In-Ga-Zn oxide (amorphous, 2:2:1 metal atomic ratio), O atom (bonded to 3 In and 1 Ga; to 2 In and 1 Ga without the defect; 3.80 Å from the defect) at interstitial H (charge -1; as H on metal; nearest metals In at 1.8 Å, In at 2.1 Å, Ga at 3.3 Å, Zn at 3.4 Å and In at 3.6 Å)
functional: HSE06 on r2SCAN geometries
remark: such values missed their lab check; a learned potential made the glass; usually not the lowest form at this charge
¹⁷O QCC (C_Q): 3.58 MHz

silicon, Mn_i, charge +2, spin 5/2, about Td symmetry, nucleus: Si with 4 Si at 2.35 to 2.36 Å, 5.96 Å from the atom with the most spin, mean of 12 alike
functional: PBEsol on HSE06 geometries
atomic spin population (Voronoi partitioning): 0.012 electrons

nitrided SiO2 on the polar faces of 4H-SiC, O atom (bonded to 2 Si at 1.62 to 1.64 Å with an angle of 134°; 6.0 Å into the amorphous SiO2 from the interface at the C face (000-1) of 4H-SiC) in a stack
functional: HSE06
remark: one small model of the interface
oxygen partial atomic charge (IAO scheme, ground state): -0.92 e

interstitial O near the interface of amorphous HfO2 on amorphous InGaZn4O7, 2.8 Å into the amorphous InGaZn4O7 from interface 1, bonded to 1 In + 1 O + 1 Zn at charge +1, bonded to 1 Ga + 3 Zn at charge -2
functional: HSE06
remark: one site in one model; the glass itself may hold the carrier; this method missed its lab check; includes rebonding
E − EV of amorphous InGaZn4O7 for the vertical +1 → 0 transition: 2.37 eV
Franck-Condon relaxation energy in charge state 0 after the vertical transition from +1: 1.54 eV
1D configuration coordinate offset ΔQ, charge states +1/0: 5.0 amu^½ Å

polar orthorhombic (Pca21) ZrO2 with Ti on 6.25% of the cation sites, clamped to the polar phase's (001) plane at -1% biaxial strain, in its own lowest orientation, one quasi-random Zr30Ti2O64 cell
functional: LDA
remark: not checked against measurements
ΔE vs. polar Pca21 film: 0.0 meV per formula unit

gaseous FeBr2(CO)2, name: dibromodicarbonyliron
functional: ωB97M-V//ωB97X-D3(BJ)
Eel(S = 1) − Eel(S = 2): 0.47 eV

gaseous Hf(MeCp)2, name: bis(methylcyclopentadienyl)hafnium
functional: PBE0-D3(BJ)//ωB97X-D3(BJ)
remark: not checked against measurements; a ground state's spin is unsure; more diffuse functions might bind the anion more
adiabatic EA: 0.30 eV

gaseous Ru(EtCp)Et(CO)2, name: dicarbonyl(ethyl)(ethylcyclopentadienyl)ruthenium
functional: ωB97M-V without VV10//ωB97X-D3(BJ)
remark: not checked against measurements
average static electronic dipole polarizability: 24.3 Å3

aqueous conversion of [Bi(NH3)3(H2O)3]³⁺ (roughly octahedral, singlet) to [Bi(NH3)3(H2O)5]³⁺ (dodecahedral, singlet), balanced by liquid water
functional: LC-ωPBE-D3(BJ)/SMD//B3LYP-D4 with no outer waters
remark: not checked against measurements
standard Gibbs energy change (ΔG°, 25 °C): 14.2 kJ/mol

gaseous Ba(C12H26O6)(hfac)2 (C12H26O6 has SMILES COCCOCCOCCOCCOCCOC), from the crystal with space group C2/c, 4 formula units per primitive cell
functional: rev-vdW-DF2
molecular dipole moment: 0.36 D
mean Ba–O bond distance: 2.820 Å

amorphous gallium zinc oxide with an atomic Ga:Zn ratio of 1:2, O atom (bonded to 1 Ga and 2 Zn; 2.87 Å from the defect) at interstitial H (charge +1; as a hydroxyl; nearest metals Ga at 2.4 Å, Zn at 2.5 Å, Zn at 2.6 Å, Ga at 2.8 Å and Zn at 3.1 Å)
functional: r²SCAN
remark: such values missed their lab check; a learned potential made the glass; the sign means little, as η is near 1
¹⁷O QCC (C_Q): -2.90 MHz
quadrupolar asymmetry: 0.90

Ge+Ti co-substituted Hf0.5Zr0.5O2 with the tetragonal P42/nmc structure (cation-site fractions: 3.12% Ge, 3.12% Ti), stress-free, one quasi-random Hf15Zr15GeTiO64 cell
functional: LDA
remark: not checked against measurements
shortest axis of the pseudocubic unit cell: 5.007 Å
second-longest pseudocubic lattice parameter: 5.014 Å
longest cell edge in the pseudocubic setting: 5.101 Å

NiAl(110) (clean surface), Cl atom (bonded to Mo) of intact adsorbed MoOCl4, coverage 1.08 per nm²
functional: r2SCAN on r2SCAN+rVV10 geometries
remark: may be in another magnetic state; at best metastable, as a reacted form is lower; a charge-transfer final state, so the main line may lie higher
Cl Bader charge (core-hole state, incl. hole charge): 0.02 e
ΔN_Bader of the adsorbate (core-hole state minus ground state, overestimates charge transfer): 0.86

cubic diamond (carbon), helium hopping between interstitial positions, path: the lowest for long-range travel, charge 0
functional: r²SCAN
remark: this method missed its lab check
lowest principal value of the migration dipole tensor, P_saddle − ⟨P_ground⟩ with the ground state averaged over its orientations (positive when it dilates the lattice): -13.4 eV
intermediate principal value of the saddle-point elastic dipole tensor relative to the orientation-averaged ground state (positive = expansive): 11.2 eV
maximum eigenvalue of the elastic dipole difference P_saddle − ⟨Pgs⟩, with ⟨ ⟩ the average over orientations (positive = expansive): 11.2 eV

initially clean W(110) after adsorption of 28.3 H atoms per nm², 0.85 nm² cell
functional: r2SCAN+rVV10
⟨q_Bader⟩, added H, CN_W = 2: -0.27 e
d(H-W), mean for added H bonded to 2 W: 1.864 Å

ferroelectric orthorhombic hafnium oxide, Ru_Hf, in the growth that favours it most, with chemical potentials relative to the elements of 0 eV for Ru and -7.76 eV for Hf
functional: r2SCAN with HSE06 band edges
remark: not checked against measurements
formation energy E_f of the defect with charge -3 for a Fermi level at the top of the valence band: 13.09 eV
formation energy E_f of the defect with charge -4 for a Fermi level at the top of the valence band: 17.58 eV
formation energy (EF = Eg/2): 1.35 eV